[HSE06 ΔSCF on r2SCAN geometries] α-Al2O3 (space group R-3c), interstitial C, charge 0, atom: Al with 5 O at 1.84 to 2.08 Å and 1 C at 1.91 Å, 1.9 Å from the defect (remark: such values missed their lab check, which had only other elements): Al 2p binding energy shift with respect to the pristine bulk = -0.93 eV
[r2SCAN ΔSCF on HSE06 geometries] Al2O3 on Al0.25Ga0.75N(0001), Al atom (bonded to 4 O at 1.75 to 1.83 Å; 4.8 Å into the amorphous Al2O3 from the interface at the Ga face (0001) of Al0.25Ga0.75N) in a stack (remark: atoms' shifts narrowly missed their lab check; one small model of the interface; the glass has partly ordered; the frozen core made Al's shifts 12% off in test molecules; includes this model's interface dipole): Al 2p chemical shift from the average binding energy in the bulk-like region of the Al0.25Ga0.75N = 1.60 eV
[r2SCAN ΔSCF on HSE06 geometries] o-HfO2(100)/a-Al2O3 heterostructure, Al atom (bonded to 6 O at 1.91 to 2.01 Å; 1.0 Å into the amorphous Al2O3 from the interface) in a stack (remark: atoms' shifts narrowly missed their lab check; one small model of the interface; the frozen core made Al's shifts 12% off in test molecules): core-level shift (CLS) of Al 2p from its mean binding energy at interior sites of the amorphous Al2O3 = 0.32 eV
[HSE06 ΔSCF] Al2O3 on 4H-SiC(0001), Al atom (bonded to 6 O at 1.74 to 2.07 Å; 5.8 Å into the amorphous Al2O3 from the interface at the C face (000-1) of 4H-SiC) in a stack (remark: atoms' shifts narrowly missed their lab check; one small model of the interface; the frozen core made Al's shifts 12% off in test molecules): core-level shift (CLS) of Al 2p from its mean binding energy at interior sites of the amorphous Al2O3 = -0.46 eV
[r2SCAN ΔSCF on HSE06 geometries] Al2O3/As-terminated In0.5Ga0.5As(001), Al atom (bonded to 5 O at 1.74 to 2.19 Å; 3.9 Å into the amorphous Al2O3 from the interface) in a stack (remark: atoms' shifts narrowly missed their lab check; one small model of the interface; the alloy is an ordered stand-in; the frozen core made Al's shifts 12% off in test molecules): core-level shift (CLS) of Al 2p from its mean binding energy at interior sites of the amorphous Al2O3 = 0.40 eV
[PBEsol ΔSCF on HSE06 geometries] amorphous Al2O3 on amorphous SiO2, Al atom (bonded to 4 O at 1.77 to 1.98 Å and 1 Si at 2.58 Å; 1.5 Å from the defect's centre; 0.2 Å into the amorphous Al2O3 from the interface) at an O vacancy (charge 0; 0.5 Å into the amorphous SiO2 from the interface) in a stack (remark: atoms' shifts narrowly missed their lab check; one small model of the interface; the frozen core made Al's shifts 12% off in test molecules): Al 2p binding energy shift with respect to the same atom without the defect = 0.06 eV, initial-state Al 2p binding energy shift relative to the same atom in the defect-free structure = 0.43 eV, contribution of final-state screening to the aluminum 2p XPS shift compared with the same atom without the defect = -0.37 eV
[PBEsol ΔSCF on HSE06 geometries] Al2O3 on GaN(0001), Al atom (bonded to 4 O at 1.86 to 2.05 Å; 1.7 Å from the defect's centre; 4.1 Å into the amorphous Al2O3 from the interface at the Ga face (0001) of GaN) at an O vacancy (charge 0; 3.6 Å into the amorphous Al2O3 from the interface at the Ga face (0001) of GaN) in a stack (remark: atoms' shifts narrowly missed their lab check; one small model of the interface; the glass has partly ordered; the frozen core made Al's shifts 12% off in test molecules): Al 2p binding energy shift with respect to the same atom without the defect = -0.82 eV, initial-state Al 2p binding energy shift relative to the same atom in the defect-free structure = -0.16 eV, contribution of final-state screening to the aluminum 2p XPS shift compared with the same atom without the defect = -0.66 eV
[r2SCAN ΔSCF] Ti3AlC(001)/a-HfO2/Ti3AlC(001) stack, Al atom (bonded to 8 Ti at 2.75 to 3.11 Å and 2 Hf at 3.01 to 3.22 Å; in the electrode's outer plane) in a stack (remark: atoms' shifts narrowly missed their lab check; one small model of the interface; the stack's own moments are left out; the frozen core made Al's shifts 12% off in test molecules): Al 2p binding energy shift relative to the average peak position in the electrode interior = -0.25 eV
[HSE06 ΔSCF on r2SCAN geometries] ZrHfO4 (space group Pc, monoclinic), aluminum–aluminum defect pair (Al_Zr–Al_Zr), polar orthorhombic phase, Hf and Zr in alternate (001) planes, charge -2, atom: Al with 6 O at 1.85 to 2.20 Å, part of the defect (remark: such values missed their lab check, which had only other elements): Al 2p BE shift referenced to the aluminum-on-hafnium defect with charge -1 = -0.53 eV
[LAK ΔSCF on r2SCAN geometries] amorphous Al2O3 sandwiched between Mo(110) electrodes with 6.2 additional O atoms/nm², Al atom (bonded to 3 O at 1.76 to 1.81 Å and 1 N at 1.87 Å; bonded to the added N; 3.1 Å into the amorphous Al2O3 from the electrode's outer plane) at interstitial N (1.3 Å outside the electrode's outer plane) in a stack (remark: atoms' shifts narrowly missed their lab check; one small model of the interface; the stack has a lower, rebuilt form; includes a wider rearrangement of the stack; the frozen core made Al's shifts 12% off in test molecules): Al 2p binding energy shift with respect to the same atom without the defect = -0.88 eV
[r2SCAN ΔSCF] 2H-AlN, nitrogen–aluminum divacancy (V_N–V_Al), charge -2, atom: Al with 3 N at 1.90 to 1.91 Å, 1.8 Å from the defect (remark: such values missed their lab check, which had only other elements): Al 2p binding energy shift with respect to the pristine bulk = -0.70 eV, Al 2p initial-state CLS vs. defect-free bulk = -0.25 eV, final-state term of the Al 2p CLS (referenced to the defect-free bulk) = -0.45 eV
[HSE06 ΔSCF] amorphous Al2O3/amorphous In3GaZn2O8 heterostructure, Al atom (bonded to 4 O at 1.72 to 1.83 Å; 1.9 Å from the defect's centre; 1.8 Å into the amorphous Al2O3 from the interface) at an O vacancy (charge +2; 0.1 Å into the amorphous In3GaZn2O8 from the interface) in a stack (remark: atoms' shifts narrowly missed their lab check; one small model of the interface; includes a wider rearrangement of the stack; atoms move off their sites; the frozen core made Al's shifts 12% off in test molecules): Al 2p binding energy shift with respect to the same atom without the defect = 0.96 eV
[r2SCAN ΔSCF on HSE06 geometries] Al2O3/As-terminated GaAs(001), Al atom (bonded to 3 O at 1.80 to 1.83 Å and 1 As at 2.41 Å; 1.3 Å into the amorphous Al2O3 from the interface) in a stack (remark: atoms' shifts narrowly missed their lab check; one small model of the interface; the frozen core made Al's shifts 12% off in test molecules): core-level shift (CLS) of Al 2p from its mean binding energy at interior sites of the amorphous Al2O3 = -0.57 eV
[r2SCAN ΔSCF] m-ZrO2, fluorine–aluminum defect pair (F_O–Al_Zr), charge 0, on the O site with 3 Zr at 2.05 to 2.16 Å, atom: Al with 5 O at 1.84 to 2.00 Å and 1 F at 2.36 Å, part of the defect (remark: such values missed their lab check, which had only other elements): Al 2p BE shift referenced to the aluminum-on-zirconium defect with charge -1 = 0.27 eV, initial-state Al 2p binding-energy shift with respect to the Al_Zr defect with charge -1 = 0.21 eV, final-state relaxation contribution to the Al 2p BE shift (reference: Al on the Zr sublattice at charge -1) = 0.06 eV
[PBEsol ΔSCF on HSE06 geometries] amorphous Al2O3/amorphous InGaZn4O7 heterostructure, Al atom (bonded to 5 O at 1.82 to 1.97 Å; 2.6 Å from the defect's centre; 1.9 Å into the amorphous Al2O3 from the interface) at interstitial H (charge +1; 1.1 Å into the amorphous Al2O3 from the interface) in a stack (remark: atoms' shifts narrowly missed their lab check; one small model of the interface; the frozen core made Al's shifts 12% off in test molecules): Al 2p chemical shift from the average binding energy in the bulk-like region of the amorphous Al2O3 in the absence of the defect = 0.78 eV, initial-state contribution to the Al 2p core-level shift relative to the mean line position inside defect-free amorphous Al2O3 = 0.87 eV, total minus initial-state Al 2p BE shift, both measured from the mean line inside the amorphous Al2O3 with the defect absent = -0.09 eV
[PBEsol ΔSCF on HSE06 geometries] Al2O3 on In-terminated InAs(001), Al atom (bonded to 5 O at 1.79 to 1.89 Å; 2.9 Å into the amorphous Al2O3 from the interface) in a stack (remark: atoms' shifts narrowly missed their lab check; one small model of the interface; the frozen core made Al's shifts 12% off in test molecules): core-level shift (CLS) of Al 2p from its mean binding energy at interior sites of the amorphous Al2O3 = -0.42 eV, initial-state Al 2p core-level shift with respect to the average line position inside the a-Al2O3 = -0.29 eV, final-state screening component of the Al 2p XPS shift from the mean line in the bulk-like region of the amorphous Al2O3 = -0.13 eV